* stannite Cu2HgGeS4, neutral copper monovacancy (VCu), Cu-rich conditions: DFT-r2SCAN formation energy before relaxation 0.74 eV